DFT results

According to r2SCAN+SOC, a (010)-oriented surface of NbW2Mo intermetallic (space group Immm) (t_film = 4.5 Å) has a density of states within about 0.2 eV of the Fermi level of 1.103 states/eV per atom.
According to GGA-PBEsol, PdNi3GeSi(11-20) surface (space group P3m1) (t_film = 5.9 Å) has a density of states within about 0.2 eV of the Fermi level of 0.683 states/eV per atom.
At the GGA-PBEsol level, the (010) surface of ZrMo3C2N2 (space group C2/m) (5.9 Å film) shows a density of states within about 0.2 eV of the Fermi level of 0.538 states/eV per atom.
According to MS-PBEl, VPt2Pd6 intermetallic (space group Fmmm) has a density of states within about 0.2 eV of the Fermi level of 1.065 states/eV per atom.
According to HISS, a two-dimensional crystal of niobium tin sulfide (NbSn2S6) (space group C2/m) (1-layer) has a density of states within about 0.2 eV of the Fermi level of 0.162 states/eV per atom.
At the r2SCAN+SOC level, Mg3Ru2PtSn3 (space group P-62m) (remark: doubtful) shows a density of states within about 0.2 eV of the Fermi level of 0.454 states/eV per atom.
At the r2SCAN+SOC level, Zr3Ti3SiAs2 (space group P-62m) shows a density of states within about 0.2 eV of the Fermi level of 0.364 states/eV per atom.
According to optPBE-vdW, Ti2V2Mn (space group I4/mmm) has a density of states within about 0.2 eV of the Fermi level of 1.188 states/eV per atom.
At the r2SCAN+SOC level, the (100) surface of Cu5Sn (space group Cmmm) (3.8 Å film) shows a density of states within about 0.2 eV of the Fermi level of 0.309 states/eV per atom.
At the GGA-PBEsol level, In3Sn intermetallic (space group Pm-3m) (remark: doubtful) shows a density of states within about 0.2 eV of the Fermi level of 0.391 states/eV per atom and a mean Fermi velocity of 11.65 10⁵ m/s.
According to DFT-LDA, YSc2Ir3 (space group P4/mmm) (remark: doubtful) has a density of states within about 0.2 eV of the Fermi level of 0.295 states/eV per atom.
At the GGA-PBEsol level, Mg2In3 intermetallic (space group R-3m) shows a density of states within about 0.2 eV of the Fermi level of 0.408 states/eV per atom.
According to r2SCAN meta-GGA, a (100)-oriented surface of YPd3Au4 intermetallic (space group I4/mmm) (t_film = 8.1 Å) (remark: doubtful) has a density of states within about 0.2 eV of the Fermi level of 0.333 states/eV per atom.
According to OFR2, a (110)-oriented surface of AuAgIn intermetallic (space group I4mm) (t_film = 4.5 Å) (remark: doubtful) has a density of states within about 0.2 eV of the Fermi level of 0.580 states/eV per atom.
At the SCAN+rVV10 level, a (010) film of LaNi2Zn5 (about 7 Å thick (on the ordered crystal's own axes), with Hg for the outermost Zn) (remark: doubtful) shows a density of states within about 0.2 eV of the Fermi level of 0.578 states/eV per atom.
According to GGA-PBEsol, a (100)-oriented surface of strontium nickel phosphide (SrNi2P2) (space group I4/mmm) (t_film = 15.6 Å) has a density of states within about 0.2 eV of the Fermi level of 0.640 states/eV per atom.
According to HSE06 hybrid DFT, a (001)-oriented surface of zirconium sulfide (Zr5S2) (space group C2/c) (t_film = 6.4 Å) has a density of states within about 0.2 eV of the Fermi level of 0.528 states/eV per atom.
At the GGA-PBEsol level, a (10-10)-oriented surface of Nb2PdAl3 intermetallic (space group P63/mmc) (t_film = 9.0 Å) shows a density of states within about 0.2 eV of the Fermi level of 0.709 states/eV per atom.
According to HSE06 hybrid DFT, a (001)-oriented film of NiCu intermetallic (around 12 angstroms thick, outermost copper swapped out for ruthenium) has a density of states within about 0.2 eV of the Fermi level of 0.305 states/eV per atom, a spin polarisation near the Fermi level of -24.32 % and a largest spin moment on one atom of 2.151 μB.
At the SOGGA level, a (110)-oriented surface of Mn2Fe intermetallic (space group C2/m) (t_film = 11.7 Å) (remark: doubtful) shows a density of states within about 0.2 eV of the Fermi level of 1.180 states/eV per atom, a spin polarisation near the Fermi level of 2.29 % and a largest spin moment on one atom of 3.167 μB.
At the vdW-DF2 level, the (110) surface of Nb5W4Mo (space group P4/mmm) (6.8 Å film) (remark: doubtful) shows a density of states within about 0.2 eV of the Fermi level of 1.088 states/eV per atom.
At the r2SCAN meta-GGA level, the (100) surface of Au4Ag7Sb (space group C2/m) (13.0 Å film) shows a density of states within about 0.2 eV of the Fermi level of 0.261 states/eV per atom.
According to r2SCAN+SOC, Sc4RuZnGa2 (space group R-3m) has a density of states within about 0.2 eV of the Fermi level of 0.441 states/eV per atom.
At the GGA-PBEsol level, a (010)-oriented surface of nickel silicide (Ni3Si4) (space group C2/m) (t_film = 5.4 Å) shows a density of states within about 0.2 eV of the Fermi level of 0.412 states/eV per atom.